DFT (LDA) run on BaS2O [Aea2, orthorhombic] (remark: doubtful: it includes the strain energy of another functional's geometry) finished: mixing energy relative to BaO3 and BaS3 in the Aea2 structure = 117.1 meV/atom